MgIr$_{3}$ (space group Imm2), at 3 GPa
functional: r²SCAN
unit-cell parameter a: 2.739 Å
lattice constant b: 8.770 Å
unit-cell parameter c: 4.740 Å
mass per unit volume: 17.53 g/cm³
mean nearest-neighbor separation: 2.652 Å
shortest Ir–neighbor distance in the first coordination shell: 2.644 Å

Pb$_{5}$SSe$_{4}$ (space group I4/mmm)
functional: r²SCAN
unit-cell parameter a: 4.342 Å
unit-cell parameter c: 30.68 Å
mass per unit volume: 7.945 g/cm³
mean nearest-neighbor separation: 3.041 Å

AgPbTeF (space group P4/nmm), at 6 GPa
functional: r²SCAN
unit-cell parameter a: 4.189 Å
unit-cell parameter c: 9.458 Å
mass per unit volume: 9.239 g/cm³
mean nearest-neighbor separation: 2.687 Å
shortest F–neighbor distance in the first coordination shell: 2.524 Å
longest F bond length in the first coordination shell: 2.524 Å

GeSi$_{3}$C$_{6}$ (space group Cm), at 15 GPa
functional: r²SCAN
unit-cell parameter a: 16.45 Å
lattice constant b: 2.759 Å
unit-cell parameter c: 4.171 Å
mass per unit volume: 4.142 g/cm³
mean nearest-neighbor separation: 1.685 Å
shortest Si–neighbor distance in the first coordination shell: 1.806 Å

2H-WTe$_{2}$, -1% uniaxial strain along [0001]
functional: r2SCAN+rVV10
unit-cell parameter a: 3.548 Å
unit-cell parameter c: 14.10 Å
mass per unit volume: 9.488 g/cm³
mean nearest-neighbor separation: 2.726 Å
shortest Te–neighbor distance in the first coordination shell: 2.726 Å
longest Te bond length in the first coordination shell: 2.726 Å
experimental value: unstrained WTe2 (orthorhombic, Pmn21): density = 9.43 g/cm³ (298 K)

LiSrCuF$_{6}$ (space group P312)
functional: HSE06
unit-cell parameter a: 5.149 Å
unit-cell parameter c: 5.203 Å
mass per unit volume: 3.783 g/cm³
mean nearest-neighbor separation: 1.962 Å
shortest F–neighbor distance in the first coordination shell: 1.884 Å
longest F bond length in the first coordination shell: 2.025 Å

RhNi (space group P4/mmm)
functional: r²SCAN
unit-cell parameter a: 2.632 Å
unit-cell parameter c: 3.510 Å
mass per unit volume: 11.03 g/cm³
mean nearest-neighbor separation: 2.558 Å

Al$_{3}$As$_{2}$Sb (space group P3m1), at 1 GPa
functional: r²SCAN
unit-cell parameter a: 4.100 Å
unit-cell parameter c: 20.31 Å
mass per unit volume: 3.959 g/cm³
mean nearest-neighbor separation: 2.494 Å
shortest Sb–neighbor distance in the first coordination shell: 2.582 Å
longest Sb bond length in the first coordination shell: 2.657 Å

Cu2HfS3 (space group P21/m)
functional: PBEsol
unit-cell parameter a: 6.064 Å
lattice constant b: 3.635 Å
unit-cell parameter c: 9.989 Å
mass per unit volume: 6.076 g/cm³
mean nearest-neighbor separation: 2.291 Å
β angle of the conventional unit cell: 94.17 °

Cd3HgZn2Te6 (space group Cm), +3% biaxial strain in the (100) plane
functional: HSE06
unit-cell parameter a: 19.15 Å
lattice constant b: 4.671 Å
unit-cell parameter c: 9.351 Å
mass per unit volume: 5.870 g/cm³
mean nearest-neighbor separation: 2.756 Å
shortest Cd–neighbor distance in the first coordination shell: 2.838 Å

HfZr3Sn2N2 (space group P3m1)
functional: r²SCAN
unit-cell parameter a: 3.292 Å
unit-cell parameter c: 14.60 Å
mass per unit volume: 8.696 g/cm³
mean nearest-neighbor separation: 2.465 Å

MgAl$_{2}$TiO$_{6}$ (space group R3)
functional: HSE06
unit-cell parameter a: 4.909 Å
unit-cell parameter c: 13.25 Å
mass per unit volume: 4.001 g/cm³
mean nearest-neighbor separation: 1.884 Å